Calculated properties

## YZrGe in P4/nmm
r²SCAN results
V/N: 23.2 Å³/atom